Calculated properties

Formula, Symmetry, System, Method, Remark, Result
orthorhombic copper germanide (Cu3Ge), Pmmn, same cell size and shape as Cu3Sn, DFT (PBEsol), -, D(E) averaged from about 0.2 eV below to about 0.2 eV above EF 0.311 states/eV per atom
hcp Mg, P6_3/mmc, -, AM05, -, D(E) averaged from about 0.2 eV below to about 0.2 eV above EF 0.425 states/eV per atom; average band velocity magnitude at EF 9.111 10⁵ m/s
SnPt2Te6, P-3m1, -, DFT (PBE), -, D(E) averaged from about 0.2 eV below to about 0.2 eV above EF 0.470 states/eV per atom
orthorhombic Ta-Ti-Al compound TaTi2Al6, C222, pressurized to 20 GPa, DFT (PBEsol), "doubtful: the average over energy may be far from the value at the Fermi level itself, and can even change the other way", D(E) averaged from about 0.2 eV below to about 0.2 eV above EF 1.030 states/eV per atom
rhombohedral Mo-Rh compound MoRh, R-3m, "(0001) biaxial strain, ε = +1%", PBE+SOC, -, D(E) averaged from about 0.2 eV below to about 0.2 eV above EF 0.911 states/eV per atom; average band velocity magnitude at EF 5.819 10⁵ m/s
orthorhombic WNbCN, Pmm2, "(010) biaxial strain, ε = -4.5%", DFT (PBEsol), -, D(E) averaged from about 0.2 eV below to about 0.2 eV above EF 0.134 states/eV per atom; energy relative to the unstrained structure 116.5 meV/atom; average of the two in-plane principal stresses (tension taken as positive) -40.43 GPa
orthorhombic Ti-Ta-Al compound TiTaAl4, Amm2, "(010) biaxial strain, ε = +1%", DFT (PBE), -, D(E) averaged from about 0.2 eV below to about 0.2 eV above EF 0.440 states/eV per atom; energy relative to the unstrained structure 2.339 meV/atom; average of the two in-plane principal stresses (tension taken as positive) 2.232 GPa
Cu6ZnBi, Pmm2, -2% biaxial strain in the (010) plane, r2SCAN meta-GGA, -, D(E) averaged from about 0.2 eV below to about 0.2 eV above EF 0.282 states/eV per atom; energy relative to the unstrained structure 1.779 meV/atom; average of the two in-plane principal stresses (tension taken as positive) -0.787 GPa
tetragonal HfTiCN, P4/mmm, "(001) biaxial strain, ε = +1.5%", DFT (PBEsol), -, D(E) averaged from about 0.2 eV below to about 0.2 eV above EF 0.300 states/eV per atom; average band velocity magnitude at EF 6.590 10⁵ m/s
orthorhombic niobium molybdenum silicide (Nb2MoSi6), C222, "(001)-plane biaxial strain: -2.25%, cell clamped out of plane", DFT (PBEsol), -, D(E) averaged from about 0.2 eV below to about 0.2 eV above EF 0.366 states/eV per atom; energy relative to the unstrained structure 22.41 meV/atom; average of the two in-plane principal stresses (tension taken as positive) -11.68 GPa
trigonal ruthenium molybdenum nitride (RuMoN2), P3m1, -, DFT (PBEsol), -, D(E) averaged from about 0.2 eV below to about 0.2 eV above EF 0.750 states/eV per atom; average band velocity magnitude at EF 2.083 10⁵ m/s
tetragonal CuO4I, I-42m, same cell size and shape as AgO4I, revPBE+D3(BJ), doubtful, D(E) averaged from about 0.2 eV below to about 0.2 eV above EF 0.416 states/eV per atom
tetragonal ruthenium palladium nickel silicide (RuPdNiSi6), I4mm, -, TPSS, -, D(E) averaged from about 0.2 eV below to about 0.2 eV above EF 0.295 states/eV per atom
trigonal TaSi3C2Ge2, P3m1, pressurized to 6 GPa, rev-vdW-DF2, -, D(E) averaged from about 0.2 eV below to about 0.2 eV above EF 0.438 states/eV per atom
orthorhombic V2OTeI2, Pmm2, -, rev-vdW-DF2, -, D(E) averaged from about 0.2 eV below to about 0.2 eV above EF 0.910 states/eV per atom
Na6ZnSn2, C2/m, +1.2% biaxial strain in the (010) plane, DFT (PBE), -, D(E) averaged from about 0.2 eV below to about 0.2 eV above EF 0.131 states/eV per atom
CsCl-type PtHf, -, -, DFT (PBEsol), -, D(E) averaged from about 0.2 eV below to about 0.2 eV above EF 0.788 states/eV per atom; average band velocity magnitude at EF 6.240 10⁵ m/s; modulus of rigidity (Hill average) 33.13 GPa; VRH Young's modulus 94.16 GPa; elastic tensor component C11 221.6 GPa; elastic tensor component C12 186.6 GPa
rhombohedral Si2CGe, R3m, -, r2SCAN meta-GGA, -, D(E) averaged from about 0.2 eV below to about 0.2 eV above EF 0.208 states/eV per atom; average band velocity magnitude at EF 8.169 10⁵ m/s
monoclinic PdCo3GeSi3, Pm, -, DFT (PBE), -, D(E) averaged from about 0.2 eV below to about 0.2 eV above EF 0.347 states/eV per atom
bcc In, -, -, PBEsol+D3(BJ), -, D(E) averaged from about 0.2 eV below to about 0.2 eV above EF 0.448 states/eV per atom; average band velocity magnitude at EF 15.76 10⁵ m/s; elastic tensor component C11 50.36 GPa; elastic tensor component C12 56.32 GPa; elastic tensor component C44 14.05 GPa
MnCo2Ge, Fm-3m, -, r2SCAN meta-GGA, -, D(E) averaged from about 0.2 eV below to about 0.2 eV above EF 0.315 states/eV per atom; average band velocity magnitude at EF 5.488 10⁵ m/s; spin polarisation near the Fermi level 78.73 %; modulus of rigidity (Hill average) 106.8 GPa; VRH Young's modulus 274.2 GPa; elastic tensor component C11 306.7 GPa
cubic lutetium sulfide (LuS), F-43m, -, revPBE, -, D(E) averaged from about 0.2 eV below to about 0.2 eV above EF 0.462 states/eV per atom; average band velocity magnitude at EF 6.205 10⁵ m/s
cubic Ti-Ta-Ru-Cu compound TiTaRuCu, F-43m, "(001)-plane biaxial strain: -2.4%, cell clamped out of plane", DFT (PBE), -, D(E) averaged from about 0.2 eV below to about 0.2 eV above EF 0.771 states/eV per atom; average band velocity magnitude at EF 2.727 10⁵ m/s; energy relative to the unstrained structure 24.20 meV/atom; average of the two in-plane principal stresses (tension taken as positive) -10.40 GPa
tetragonal ordered SrTi0.5Zr0.5S3, P4/mmm, -, DFT (PBEsol), -, D(E) averaged from about 0.2 eV below to about 0.2 eV above EF 0.163 states/eV per atom